DFT results

Calculations on Ti4MoN5 (space group R-3m) (-3% uniaxial strain along [0001]) with PET-OMAD-S (machine-learned potential) yield a mean atomic volume of 9 Å³/atom.